Simulation summary

At the GGA-PBEsol level, rock-salt LuS(001) surface (5.3 Å thick) shows a γ_surf of 0.65 J m-2.
According to GGA-PBEsol, the (001) surface of Ag (Fm-3m) (18.2 Å film) has a near-Fermi-level density of states (DOS, window half-width ≈ 0.2 eV) of 0.263 states/eV per atom.
At the LAK level, Ga replacing Zn (Ga(Zn)) in ordered Mg0.5Zn0.5O (P-4m2) (1 in every 8 substituted) shows a calculated widest DOS gap near the Fermi level E_F of 2.468 eV and a calculated highest occupied to lowest unoccupied eigenvalue gap of 0.000 eV. As measured, Mg0.5Zn0.5O (alloy) has a band gap of 4.5 eV (film).
According to GGA-PBE, Ga replacing Si (Ga(Si)) (site 6 of 9) in ordered Ge0.1Si0.9 (Cm) (1 in every 27 substituted) has a calculated widest DOS gap near the Fermi level E_F of 0.621 eV and a calculated highest occupied to lowest unoccupied eigenvalue gap of 0.000 eV.
According to GGA-PBEsol, the (001) surface of Sr2CuO3 (Immm) (12.5 Å film) (remark: doubtful) has a near-Fermi-level density of states (DOS, window half-width ≈ 0.2 eV) of 0.113 states/eV per atom.
At the PET-OMAD-S+D3(BJ) (machine-learned potential) level, ordered In0.375Ga0.625Te0.25Se0.25S0.5 (P3m1) shows a C44 of 15.12 GPa and a Γ-point frequency of the computational cell's topmost phonon branch of 311.7 cm-1.
According to GGA-PBEsol, neutral Te on the Se site (Te(Se)) in ordered PbSe0.5Te0.5 (R-3m) (28 atoms/cell) has an average displacement of first-nearest-neighbor atoms away from the defect site of 0.105 angstrom and a largest displacement of a host atom of 0.112 angstrom.
At the r²SCAN level, a neutral O vacancy (V(O)) (site 4 of 6) in ordered Mg0.375Cd0.125Zn0.5O (Pm) (32-atom cell, μ_i = μ_i(pure element)) (remark: doubtful: it includes the strain energy of another functional's geometry) shows a defect formation enthalpy ΔH_f of 4.20 eV.